{"formula": "grain boundary diffusion of Ru along the Σ7 (321)[-111] symmetric tilt boundary in fcc Ir", "xc": "RPBE", "remark": "the same calculation in r2SCAN missed its lab check; not relaxed in its magnetic state", "change in diffusion activation energy from bulk to boundary (direction of lowest activation energy) [eV]": -1.56, "ΔQ + E_seg for the direction of lowest activation energy, with ΔQ = Qgb − Q_bulk [eV]": -1.58}
{"formula": "a free-standing (100) film of 6 cation layers cut from polar orthorhombic (Pca21) HfO2", "case": "polar axis c, with 3 H2O taken up on each face per 25 Å² cell", "xc": "PBEsol on r²SCAN+rVV10 geometries", "remark": "the same calculation in r2SCAN+rVV10 missed its lab check; the bare film is only metastable", "mean H2O uptake energy per molecule, relative to the adsorbate-free film (negative if downhill) [eV]": -1.168}
{"formula": "aqueous In(OH)2(H2O)-OIn(OH)2(H2O) + H2O2 reaction (In–O cleaved, etchant O–O bond preserved, In2O3 cluster model)", "case": "microsolvated by 3 extra waters, 1 mol/L etchant, metal binds the entering ligand first", "xc": "PBE0-D3(BJ)/SMD//B3LYP-D4", "remark": "this method missed its lab check; includes the metal's uptake of water; the metal may hold too few waters; forms with a further bridge, which can be much lower, were left out", "ΔG_TS1 referenced to the separate reactants (In–O bond making and H transfer, T = 25 °C) [kJ/mol]": -5.1, "G_rel of the intermediate after coordination of a new non-water ligand to the metal and before bond cleavage (25 °C, reference: separated reactants) [kJ/mol]": -41.5, "ΔG(isolated reactants → transition state 2) for cleavage of the In–O bond at 25 °C [kJ/mol]": -6.1, "G(product complex) − G(separated reactants) at 25 °C [kJ/mol]": -12.6}
{"formula": "thermal ALD of Ru on Ru(10-11) from Ru(EtCp)(dmpd), then N2H4", "case": "doses: 10 Pa for 2 s then 100 Pa for 10 s, with 5 s purges, dmpd: 2,4-dimethylpentadienyl", "xc": "a mean-field microkinetic model on rev-vdW-DF2 (worse than guessing on published processes)", "remark": "this model missed its lab check; the model has no sink for the precursor's carbon, so any that stays limits growth; no growth of Ru, with solid C favoured; that may be false, as this functional puts deposition too far uphill", "net GPC (Ru, 100 °C) [atoms/nm²]": 0.00, "net GPC (Ru, 200 °C) [atoms/nm²]": 0.00, "net GPC (Ru, 300 °C) [atoms/nm²]": 0.00}
{"formula": "bare GaAs(110)", "case": "etch step *GaCl + Cl2(g) → *GaCl-Cl + Cl (on 1 As), where Cl is shared with Ga (Cl2 splitting its Cl-Cl bond; once the site has reacted with 1 Cl2), 1.35 nm² cell", "xc": "r²SCAN+rVV10", "ZPE(adsorbed reactant state) − ZPE(separated reactants) [eV]": 0.01, "ZPE correction to ΔE_rxn (product relative to separated reactants) [eV]": 0.02}
{"formula": "the reactant complex of the gas-phase ligand exchange Cu(iPr-amd) + TiCl4 → CuCl + Ti(iPr-amd)Cl3", "case": "singlet; iPr-amd: N,N'-diisopropylacetamidinate", "xc": "ωB97M-V//ωB97X-D3(BJ)", "remark": "not checked against measurements", "H_rel (298 K, separated reactants as zero) [kJ/mol]": -93.0}
{"formula": "reaction Si2H6* → SiH3SiH2* + H* on Si-terminated CoSi2(111) precovered with 2.7 Me-amd per nm²", "case": "1.49 nm² cell, Me-amd: N,N'-dimethylacetamidinate", "xc": "harmonic transition-state theory on RPBE//rev-vdW-DF2", "remark": "the layer rearranges into a lower form than its reference; the layer rearranges into a higher form than its reference, and a lower one may exist; the layer has a lower arrangement that the search missed", "log10 of the site-normalized backward rate constant in s⁻¹ at unit coverages, 300 °C": 7.1}
{"formula": "Al3Ru2", "sg": "No. 139", "case": "free-standing 0.66 nm thick (101) film, 11 atomic layers, symmetric Al termination, as-cut d12 = 0.58 Å to the subsurface Al layer, T = 300 K, I ∥ [010]", "xc": "PBEsol + non-self-consistent spin-orbit coupling on rescaled r²SCAN geometries", "remark": "not checked against measurements", "Sharvin conductance per width GSh/W at a Fermi-level offset of -0.2 eV [G₀/nm]": 5.70, "Sharvin conductance per width GSh/W at a Fermi-level offset of -0.1 eV [G₀/nm]": 4.92, "Sharvin conductance per width GSh/W at a Fermi-level offset of +0.1 eV [G₀/nm]": 4.34, "Sharvin conductance per width GSh/W at a Fermi-level offset of +0.2 eV [G₀/nm]": 4.12}
{"formula": "AlCl adsorbed on the Rh (100) facet", "xc": "rev-vdW-DF2", "shortest interfacial Al–Rh bond, adsorbate Al to surface Rh [Å]": 2.54, "length of the Al–Cl bond in the adsorbed state [Å]": 2.11}
{"formula": "the reaction 22/5 Ti5Si3(s) + Si2Cl6(g) → 19/5 Ti5Si4(s) + 3 TiCl2(s)", "xc": "r²SCAN+rVV10//rev-vdW-DF2", "remark": "not checked against measurements", "ΔEel for the reaction [eV]": -6.28, "ΔG_rxn (200 °C, each gas at 1 bar) [eV]": -4.76, "ΔG_rxn (300 °C, each gas at 1 bar) [eV]": -4.46, "ΔG_rxn (400 °C, each gas at 1 bar) [eV]": -4.16}
{"formula": "β-gallium(III) oxide", "sg": "No. 12", "case": "vacancy–indium defect pair (V_{Ga}–In_{Ga}), charge -2, spin 1/2, on the Ga site with 4 O at a mean 1.84 Å and the Ga site with 6 O at a mean 2.00 Å, about Cs symmetry, nucleus: Ga with 4 O at 1.83 to 1.87 Å, 4.29 Å from the atom with the most spin", "xc": "r²SCAN on HSE06 geometries", "e²qQ/h for ⁶⁹Ga [MHz]": 13.9, "net unpaired spin inside the atomic Voronoi polyhedron [electrons]": 0.000}
{"formula": "fluorinated α-Al2O3(0001), θ(F) = 10.2 nm⁻²", "case": "ligand transfer F* + Zn(C2H5)2 → C2H5* + ZnF(C2H5), which hands C2H5 to a top Al atom (originally bonded to 2 O and 2 F), 1.37 nm^2 surface supercell", "xc": "rev-vdW-DF2//r²SCAN+rVV10", "remark": "not checked against measurements; the starting site has a lower form", "energy of the deepest well located, relative to the separated reactants [eV]": -1.23, "reaction energy from the most stable bound state found to the separated products [eV]": 1.60}